First-principles data

compound  space group  case  method  remark  formation enthalpy [eV/atom]  observed
tetragonal F2GaH4Lu  I4/mmm  -  HSE06  -  -1.19  -
tetragonal Co2GeSiSr  I4mm  -  PBEsol  -  -0.53  -
monoclinic arsenic pentasulfide (As2S5)  C2/m  -  HSE06+D3(BJ)  doubtful: it includes the strain energy of another functional's geometry  -0.02  As2S5 (phase not stated): formation enthalpy -146 kJ/mol (298 K)
orthorhombic Zr5In3 intermetallic  Cmmm  -  PBEsol  -  -0.30  -
Ta2Ag2C  R-3m  -  r²SCAN  -  -0.21  -
tetragonal RuCoCuAl intermetallic  P4mm  -  r²SCAN  -  -0.09  -
NbNi2CoAl2  Pmma  -  r2SCAN+rVV10  -  -0.41  -
orthorhombic HfZr4In intermetallic  Cmmm  -  vdW-DF3-opt2  -  -0.14  -
Ag5Zn3  Amm2  -  PET-OMat-S (machine-learned potential)  -  -0.05  -
TaCoPtAl5  Pmm2  -  PBEsol  -  -0.47  -
orthorhombic cadmium hafnium zirconium nitride Cd2HfZrN4  Imma  Imma site ordering, fraction of unlike pairs = 46%  r²SCAN  -  -0.93  -
monoclinic strontium orthovanadate (Sr3V2O8)  C2  -  SOGGA11  doubtful: it includes the strain energy of another functional's geometry  -2.43  -